Computed values

- Ni2Ga3Ge (space group Fd-3m): GGA-PBE largest atomic spin magnetic moment 0.000 Bohr magnetons